First-principles data

| compound | theory | remark | result |
|---|---|---|---|
| MgO(100) with an YGa2(0001) overlayer | r²SCAN+rVV10 | this method failed a lab check: work of separation | ideal work of separation 0.684 J m-2 |
| I4/mmm Sr2ZnN2(110) on Ibam Na3AgO2(011), fit 2 | r²SCAN+rVV10 | - | ideal work of separation 1.07 J m-2; shortest nearest-neighbor distance across the interface 2.38 Å; interfacial dipole 0.415 eV |
| Fm-3m Pt(100) on I4/mmm NbPd3(001), fit 2 | r²SCAN+rVV10 | - | ideal work of separation 6.79 J m-2; shortest nearest-neighbor distance across the interface 2.72 Å; Φ(Pt) − Φ(NbPd3) 1.01 eV |
| MgSiN2(120) with an YCu5(10-10) overlayer | r²SCAN+rVV10 | this method failed a lab check: work of separation | ideal work of separation 3.05 J m-2 |
| NiSi(111) with a Pd16S7(110) overlayer | r²SCAN+rVV10 | - | ideal work of separation 3.33 J m-2; shortest nearest-neighbor distance across the interface 2.15 Å; Φ(Pd16S7) − Φ(NiSi) 0.525 eV |
| CaSnF6(11-20) with a Cu(100) overlayer | r²SCAN+rVV10 | this method failed a lab check: work of separation | ideal work of separation 0.502 J m-2 |
| P2/c MgWO4(010) on Cmc21 Si2N2O(010) | r²SCAN+rVV10 | - | ideal work of separation 2.03 J m-2; shortest nearest-neighbor distance across the interface 1.77 Å; interfacial dipole -2.46 eV |
| RbLuS2(10-14) with a Te4O9(0001) overlayer | r²SCAN+rVV10 | - | ideal work of separation 0.408 J m-2; shortest nearest-neighbor distance across the interface 2.84 Å; interfacial dipole 0.239 eV |
| AlInN2(100) [wurtzite (11-20)] with a hexagonal GaN(11-20) overlayer, lattice match 3 | r²SCAN+rVV10 | - | ideal work of separation 4.11 J m-2; shortest nearest-neighbor distance across the interface 1.92 Å; interfacial dipole -0.0393 eV |
| LaOF(101) with a rhombohedral Al2O3(0001) overlayer | r²SCAN+rVV10 | - | ideal work of separation 1.60 J m-2; shortest nearest-neighbor distance across the interface 1.79 Å; interfacial dipole 0.634 eV |
| MoO3(100) with a Ta2O5(110) overlayer | r²SCAN+rVV10 | - | ideal work of separation 0.378 J m-2; shortest nearest-neighbor distance across the interface 2.24 Å; interfacial dipole 0.301 eV |
| Li3Sb(111) with a ZrB2(0001) overlayer, lattice match 3 | r²SCAN+rVV10 | this method failed a lab check: work of separation | ideal work of separation 2.26 J m-2 |
| B6As(01-12) with a hexagonal MoS2(0001) overlayer | r²SCAN+rVV10 | - | ideal work of separation 0.845 J m-2; shortest nearest-neighbor distance across the interface 1.91 Å; interfacial dipole 0.595 eV |
| YOF(0001) with a KMgF3(100) overlayer | r²SCAN+rVV10 | - | ideal work of separation 0.428 J m-2; shortest nearest-neighbor distance across the interface 2.00 Å; interfacial dipole -0.303 eV |
| hexagonal MoTe2(0001) with a BaF2(110) overlayer | r²SCAN+rVV10 | - | ideal work of separation 0.240 J m-2; shortest nearest-neighbor distance across the interface 3.45 Å; interfacial dipole -0.341 eV |
| ZrSi2(010) with a Sb(0001) overlayer | r²SCAN+rVV10 | - | ideal work of separation 1.59 J m-2; shortest nearest-neighbor distance across the interface 2.69 Å; Φ(Sb) − Φ(ZrSi2) 0.911 eV |
| Fm-3m Mg2Ge(110) on F-43m GaSb(110) | r²SCAN+rVV10 | - | ideal work of separation 1.44 J m-2; shortest nearest-neighbor distance across the interface 2.53 Å; interfacial dipole -0.542 eV |
| PbTi3O7(001) with a Na2S(111) overlayer | r²SCAN+rVV10 | - | ideal work of separation 0.679 J m-2; shortest nearest-neighbor distance across the interface 2.37 Å; interfacial dipole -2.13 eV |
| Ag2ZnSnS4(001) with a ThCu2P2(10-11) overlayer | r²SCAN+rVV10 | - | ideal work of separation 0.940 J m-2; shortest nearest-neighbor distance across the interface 2.41 Å; interfacial dipole -0.375 eV |
| Fm-3m KF(100) on Immm CsS(010), fit 2 | r²SCAN+rVV10 | - | ideal work of separation 0.180 J m-2; shortest nearest-neighbor distance across the interface 3.03 Å; interfacial dipole -0.867 eV |
| Fm-3m LiF(100) on P-4m2 AlInAs2(112) [zincblende (110)] | r²SCAN+rVV10 | - | ideal work of separation 0.351 J m-2; shortest nearest-neighbor distance across the interface 1.80 Å; interfacial dipole -1.99 eV |
| CuAl2(110) with an Y2C(0001) overlayer | r²SCAN+rVV10 | - | ideal work of separation 2.45 J m-2; shortest nearest-neighbor distance across the interface 2.87 Å; Φ(Y2C) − Φ(CuAl2) -0.495 eV |
| MgO(100) with a Sc3InN(100) overlayer | r²SCAN+rVV10 | this method failed a lab check: work of separation | ideal work of separation 0.700 J m-2 |
| SrHfO3(010) with a Ni3Sn4(001) overlayer | r²SCAN+rVV10 | this method failed a lab check: work of separation | ideal work of separation 0.906 J m-2 |